r2SCAN+rVV10 gives the (11-2) surface of Ac2MgHfSe6 (P21/c) a surface energy of 0.72 J/m².